Formula; System; Theory; Remark; Result
perovskite PbTiO3; (111) film at 0% biaxial strain, space group Cm, pseudocubic axes a ≤ b ≤ c; PBEsol; not checked against measurements; "average polar displacement of Ti along a 0.012 angstrom; average polar displacement of Ti along b 0.012 angstrom; average polar shift of Ti in the c direction 0.272 angstrom"
CaTiO₃ (perovskite, 8 f.u.) with 1 In-for-Ti and 1 Ta-for-Ti substitutions; lowest-energy configuration found, zero stress, space group P1, pseudocubic axes with a ≤ b ≤ c; r2SCAN+rVV10; "not checked against measurements; includes local shifts around the defects"; "average polar displacement of Ti along a 0.018 angstrom; average polar displacement of Ti along b 0.036 angstrom; average polar shift of Ti in the c direction 0.070 angstrom"
BaTiO₃ (perovskite, 8 f.u.) with Sc-for-Ti substitution (×1) and interstitial H (×1); lowest-energy configuration found, zero stress, space group P1, pseudocubic axes with a ≤ b ≤ c; LDA; "not checked against measurements; includes local shifts around the defects"; "average polar displacement of Ti along a 0.003 angstrom; average polar displacement of Ti along b 0.025 angstrom; average polar shift of Ti in the c direction 0.118 angstrom"
rutile-phase TiO₂ containing 1 La and 1 V in place of Ti atoms per 16 formula units; lowest in energy of the arrangements tried, relaxed to σij = 0, P1 space group, indexed on the ideal rutile cell with a ≤ b; r2SCAN+rVV10; "not checked against measurements; the rutile cell is partly reconstructed; the rutile cell can't hold a distortion that may lower it; undoped rutile TiO2 comes out much too soft; includes local shifts around the defects"; "average polar displacement of Ti along a 0.033 angstrom; average polar displacement of Ti along b 0.020 angstrom; average polar shift of Ti in the c direction 0.027 angstrom"
rutile TiO₂–ZrO₂ with (100) superlattice ordering; alternating 7 and 1 cation layers, zero stress, space group P2, axes of the ideal rutile cell; r2SCAN+rVV10; "not checked against measurements; the rutile cell can't hold a distortion that may lower it; functionals disagree on whether it's polar; undoped rutile TiO2 comes out much too soft"; "average polar displacement of Ti along a 0.000 angstrom; average polar displacement of Ti along b 0.000 angstrom; average polar shift of Ti in the c direction 0.020 angstrom"
a (110) superlattice of perovskite SrTiO3 and SrZrO3; 1 and 3 cation planes in turn, stress-free, space group P21, pseudocubic axes a ≤ b; PBEsol; "not checked against measurements; omits the quantum motion that keeps real SrTiO3 non-polar"; "average polar displacement of Ti along a 0.000 angstrom; average polar displacement of Ti along b 0.000 angstrom; average polar shift of Ti in the c direction 0.176 angstrom"
rutile-type TiO₂ incorporating 1 Zn on the Ti sublattice and 1 Zn in the interstices per 16 formula units; lowest-energy configuration found, relaxed to zero stress, space group Cm, parent rutile axes with a ≤ b; r2SCAN+rVV10; "not checked against measurements; the rutile cell can't hold a distortion that may lower it; undoped rutile TiO2 comes out much too soft; includes local shifts around the defects"; "average polar displacement of Ti along a 0.040 angstrom; average polar displacement of Ti along b 0.011 angstrom; average polar shift of Ti in the c direction 0.000 angstrom; ionic dipole moment per unit volume from formal charges 4.0 μC/cm2"
lanthanum- and tungsten-doped TiO₂ anatase (2 La and 1 W in place of titanium in 16 formula units); most stable arrangement identified, P1 cell fully relaxed at 0 GPa, ideal anatase axis convention with a ≤ b; LDA; "not checked against measurements; includes local shifts around the defects"; "average polar displacement of Ti along a 0.002 angstrom; average polar displacement of Ti along b 0.009 angstrom; average polar shift of Ti in the c direction 0.010 angstrom"